Compound & Method & Remark & Migration energy of the Mn–vacancy pair on Cu sites along [3$\bar{2}$$\bar{1}$] [eV] & Migration energy of the Mn–vacancy pair on Cu sites along [14$\bar{5}$] [eV] \\
\hline
Mn diffusion along the Σ7 (111) twist grain boundary in fcc Cu & DFT-r2SCAN & this method missed its lab check & 1.32 & 1.32 \\